Simulation summary

| Formula | Symmetry | System | Functional | Remark | Result |
|---|---|---|---|---|---|
| CoNiCuAl2 | P3m1 | Pt substituting for Cu, 1 in 6 | SCAN | doubtful: it includes the strain energy of another functional's geometry | energy of substitution -1.4 eV |
| ruthenium diboride | - | (100) slab, ca. 10 Å thick, outermost ruthenium exchanged for cobalt | HSE06 hybrid DFT | - | calculated band gap 0.0 eV |
| Zr4S2Se5Te | P3m1 | Sb at the Te position, 1-in-4 replacement | GFN1-xTB (tight binding) | - | mean density of states in a window of roughly ±0.4 eV centred on EF 0.589 states/eV per atom |
| UReB4(010) surface | Cmmm | 4.6 Å thick film | r2SCAN+SOC | - | mean density of states in a window of roughly ±0.2 eV centred on EF 0.886 states/eV per atom |
| LiSr2RuO6 | Fm-3m | neutral vacancy on the Sr sublattice, periodic cell with 40 atoms | r2SCAN meta-GGA | - | mean density of states in a window of roughly ±0.4 eV centred on EF 0.395 states/eV per atom |
| Nb4O5 | P42/nmc | Lu substituting for Nb, 1 in 16 | mBEEF | - | mean density of states in a window of roughly ±0.4 eV centred on EF 0.280 states/eV per atom |
| LaBiAl2O6 | Imm2 | - | r2SCAN meta-GGA | - | lattice parameter a 5.377 Å; cell parameter along the b axis 7.543 Å; c-axis lattice parameter 5.423 Å |
| LiInSi2O6 | C2/c | Ga at the Si position, 1-in-8 replacement | DFT (PBEsol) | - | calculated maximum gap around the Fermi energy 3.518 eV; calculated energy gap between occupied and unoccupied states 0.000 eV |
| SrIrZn2 | R3m | Ba at the Sr position, 1-in-8 replacement | r2SCAN+SOC | doubtful: it includes the strain energy of another functional's geometry | energy of substitution 0.1 eV |
| WC-type tungsten mononitride | - | Zn at the W position, 1-in-18 replacement | DFT (PBEsol) | - | energy of substitution -0.5 eV |
| BaGa3Al | I4mm | (100) surface, 6.8 Å film | HSE06 hybrid DFT | doubtful | vacuum work function 3.6 eV |
| Zr5AlSn2 | C2/c | neutral Zr interstitial, 32-atom cell, from the pure elements | r2SCAN meta-GGA | - | defect formation enthalpy ΔHf 3.5 eV |
| MgCd2ZnO4 | P2/m | neutral Cd antisite on the Zn site, relative to the pure elements, supercell of 32 atoms | SevenNet-l3i5 (machine-learned potential) | - | defect formation enthalpy ΔHf 0.8 eV |
| CaV3O8 | C2/m | - | DFT (PBEsol) | - | formation energy per atom -2.6 eV/atom |
| Rh4CuAg4 | Imm2 | - | r2SCAN+rVV10 | doubtful: it includes the strain energy of another functional's geometry | formation energy per atom 0.3 eV/atom |
| Sr3AlGaAs4 | Cm | - | DFT (PBEsol) | - | mean atomic volume 26 Å³/atom |
| Ba2Mg4Sn3Bi | P-4m2 | neutral Sn vacancy (5-fold site), 30-atom cell, from the pure elements | HSE06 hybrid DFT | doubtful: it includes the strain energy of another functional's geometry | defect formation enthalpy ΔHf 2.6 eV |
| CaSn2Bi2(0001) surface | R-3m | 8.9 Å thick film | TM | doubtful: it includes the strain energy of another functional's geometry | specific surface energy 0.4 J/m2 |
| SrMgLaIn(110) surface | F-43m | 11.2 Å thick film | r2SCAN meta-GGA | - | calculated band gap 0.0 eV |
| Cr2CuAgSbS6 | C2 | - | DFT (PBEsol) | - | bulk modulus B0 59 GPa |
| SnSiGe2 | Pmc21 | Nb substituting for Sn (site 2 of 2), 1 in 8 | HSE06 hybrid DFT | doubtful: it includes the strain energy of another functional's geometry | energy of substitution 2.3 eV |
| BaCaIrZn6 | P3m1 | - | r2SCAN+SOC | doubtful: the cell and its end members may not have kept one structure | mixing energy relative to Ca2IrZn6 and Ba2IrZn6 in the P-3m1 structure 45.37 meV atom⁻¹ |
| ordered GeS0.125Se0.875 | Pm | - | HSE06 hybrid DFT | - | calculated maximum gap around the Fermi energy 1.410 eV; calculated energy gap between occupied and unoccupied states 1.410 eV |
| In6AlP4As3 | Cm | neutral vacancy on the In sublattice (site 5 of 6), periodic cell with 42 atoms | HSE06 hybrid DFT | doubtful: the moment doesn't fit the electron count, so bands are partly filled on this k-mesh | calculated energy gap between occupied and unoccupied states 0.000 eV; total spin magnetic moment of the cell 0.508 Bohr magnetons; maximum spin magnetic moment on a single atom 0.329 Bohr magnetons |
| ordered In0.25Al0.75As | P3m1 | - | DFT (PBEsol) | - | calculated maximum gap around the Fermi energy 0.954 eV; calculated energy gap between occupied and unoccupied states 0.954 eV |
| AgBiSTe(100) surface | P4/nmm | 7.0 Å thick film | r2SCAN+SOC | - | mean density of states in a window of roughly ±0.2 eV centred on EF 0.164 states/eV per atom |
| CdRh4Zn2Ge | P4/mmm | - | HSE12s | - | calculated band gap 0.0 eV |
| InBP2(11-20) surface | P3m1 | 3.6 Å thick film | r2SCAN meta-GGA | - | IP 5.4 eV |
| Nb3TeCl7 | - | neutral Cl vacancy (site 2 of 3) in a sheet, 33-atom cell | HSE12 | doubtful: differences from other cells or methods may come from unequal k-meshes, smearings or other settings | electron affinity 4.5 eV |
| TaPd3 | P63/mmc | (10-10) surface, 14.2 Å film | r2SCAN meta-GGA | - | mean density of states in a window of roughly ±0.2 eV centred on EF 0.549 states/eV per atom |
| NaZnP | P63/mmc | Ga at the Zn position, 1-in-8 replacement | r2SCAN meta-GGA | - | lattice parameter a 4.005 Å; c-axis lattice parameter 8.721 Å; average distance from the dopant site to its 3 nearest neighbors 2.340 Å; lattice volume change on a per-atom basis 1.532 % |
| BaNiSb(001) surface | P213 | 10.2 Å thick film | DFT (PBEsol) | - | mean density of states in a window of roughly ±0.2 eV centred on EF 0.651 states/eV per atom |